Simulation summary

1. Zn(OH)F (space group Pnma), at 300 K: r2SCAN meta-GGA Wigner coherence term as a percentage of total κ_L 10